Calculated properties

* barium tetrahydroaluminate [R-3m]: DFT-r2SCAN shear modulus 12 GPa, Young's modulus 31 GPa
* ordered BeGeAs1.5P0.5 [C2]: DFT-r2SCAN shear modulus 61 GPa, Young's modulus 147 GPa
* half-Heusler LaPdBi: r2SCAN+rVV10 shear modulus 36 GPa, Young's modulus 95 GPa [experiment: Young's modulus 83 GPa (half-Heusler, polycrystal, PEM)]
* BaNi12Si6 [R-3m]: DFT-r2SCAN shear modulus 48.7 GPa, Young's modulus 128 GPa
* CaTi2SnO6 [P21/m], treated as non-magnetic: DFT-r2SCAN shear modulus 75.6 GPa, Young's modulus 198 GPa
* Ba3Ti3O6(BO3)2 [P31m], no spin: DFT-r2SCAN shear modulus 48.3 GPa, Young's modulus 128 GPa
* Ca2GeO4 [Pnma]: DFT-r2SCAN shear modulus 48 GPa, Young's modulus 123 GPa
* fluorite protactinium(IV) oxide: DFT-r2SCAN shear modulus 111 GPa, Young's modulus 284 GPa
* LiHg2GaS4 [I-42m]: r2SCAN+rVV10 shear modulus 17 GPa, Young's modulus 46 GPa
* chalcopyrite copper aluminum selenide: DFT-r2SCAN shear modulus 32 GPa, Young's modulus 83 GPa
* Ac2Ge2Te [Cmmm]: r2SCAN+rVV10 shear modulus 20 GPa, Young's modulus 54 GPa
* FeAlSi [I4mm]: DFT-r2SCAN shear modulus 104 GPa, Young's modulus 257 GPa
* Ti4SiN3 [P63/mmc]: DFT-PBEsol shear modulus 150 GPa, Young's modulus 371 GPa
* LiNbO3-type LiUO3: DFT-r2SCAN shear modulus 59 GPa, Young's modulus 147 GPa
* Ir6Sn5B2 [P-62m]: DFT-r2SCAN shear modulus 72 GPa, Young's modulus 193 GPa
* Pd4B [C2/c]: DFT-r2SCAN shear modulus 38 GPa, Young's modulus 107 GPa